Computed values

BaTiO3 in the perovskite structure with 1 Na and 1 Ta substituting for Ba and Ti, respectively, per 8 f.u., one quasi-random cell, stress-free, space group Cm, pseudocubic axes a ≤ b ≤ c, single domain at 0 K and fixed strain | DFT-PBEsol (remark: the same calculation in r2SCAN+rVV10 missed its lab check; the cell is polar, so this may be a frozen ferroelectric's response) | ⟨ε_s⟩ 59.5 | static dielectric tensor component ε_aa 60.5 | b-axis static k value 60.5 | ε_c(0) 57.4
polar orthorhombic (Pca21) HfO2 with S on 3.12% of the anion sites, stress-free, Hf32O62S2 cell | DFT (LDA) | one third of the trace of the static dielectric tensor at fixed strain 21.9 | low-frequency dielectric constant along [100], the long axis, at constant strain 20.0 | strain-clamped static dielectric constant ε_bb 23.9 | ε_cc(0) at fixed strain, c being the polar axis 21.9
P21/c HfO2 with 6.25% of the cations replaced by Sr and 12.5% by Nb, fully relaxed, single Hf26Nb4Sr2O64 SQS | DFT-PBEsol | one third of the trace of the static dielectric tensor at fixed strain 20.3 | minimum principal value of the static relative permittivity tensor at fixed strain 16.1 | median principal value of the static relative permittivity tensor, constant strain 21.5 | maximum principal static dielectric constant, strain-clamped 23.2
perovskite SrTiO3 with 1 Pb for Sr in 8 formula units, stress-free, space group R3, pseudocubic axes a ≤ b ≤ c, single domain at 0 K and fixed strain | DFT (LDA) (remark: the same calculation in r2SCAN+rVV10 missed its lab check; a very soft mode makes the permittivity uncertain along one axis; the cell is polar, so this may be a frozen ferroelectric's response; omits the quantum motion that keeps real SrTiO3 non-polar) | ⟨ε_s⟩ 311 | static dielectric tensor component ε_aa 311 | b-axis static k value 311 | ε_c(0) 311
monoclinic (P21/c) HfO2 with Ca on 3.12% of the cation sites, compensating vacancies on 1.56% of the O sites and uncompensated vacancies on 1.56% of the O sites, stress-free, one quasi-random Hf31CaO62 cell | r2SCAN+rVV10 (remark: not checked against measurements) | one third of the trace of the static dielectric tensor at fixed strain 17.2 | mean electronic dielectric constant 4.69 | minimum principal value of the static relative permittivity tensor at fixed strain 14.3 | median principal value of the static relative permittivity tensor, constant strain 18.0 | maximum principal static dielectric constant, strain-clamped 19.3
perovskite PbTiO3 with 6 Zr for Ti in 8 formula units, one quasi-random cell, stress-free, space group Cc, pseudocubic axes a ≤ b ≤ c, single domain at 0 K and fixed strain | DFT (LDA) (remark: the same calculation in r2SCAN+rVV10 missed its lab check; the cell is polar, so this may be a frozen ferroelectric's response) | ⟨ε_s⟩ 83.5 | static dielectric tensor component ε_aa 93.7 | b-axis static k value 93.7 | ε_c(0) 63.1
tetragonal (P42/nmc) HfO2 with Tm on 6.25% of the cation sites and compensating vacancies on 1.56% of the O sites, stress-free, one quasi-random Hf30Tm2O63 cell | r2SCAN+rVV10 (remark: this method missed its lab check; linear only in small fields; functionals disagree widely) | one third of the trace of the static dielectric tensor at fixed strain 57.1 | minimum principal value of the static relative permittivity tensor at fixed strain 19.6 | median principal value of the static relative permittivity tensor, constant strain 73.3 | maximum principal static dielectric constant, strain-clamped 78.3
cation-codoped polar orthorhombic Hf0.5Zr0.5O2 containing Ba (6.25% of cation sites) and W (6.25% of cation sites), fully relaxed, single Hf14Zr14Ba2W2O64 SQS | DFT-PBEsol | one third of the trace of the static dielectric tensor at fixed strain 29.7 | low-frequency dielectric constant along [100], the long axis, at constant strain 24.6 | strain-clamped static dielectric constant ε_bb 34.3 | ε_cc(0) at fixed strain, c being the polar axis 30.1